Calculated properties

compound & symmetry & theory & result \\
\hline
BaMnWO6 & P312 & PBEsol & hole mass (harmonic mean over directions) 1.713 m_e; shear modulus (Hill average) 40.93 GPa; Young's modulus (Hill average) 108.3 GPa; elastic constant C11 210.2 GPa; elastic constant C12 100.5 GPa; elastic constant C13 60.02 GPa \\
Tl$_{3}$OAt & P6$_{3}$/mmc & r2SCAN+D4 & hole mass (harmonic mean over directions) 0.375 m_e \\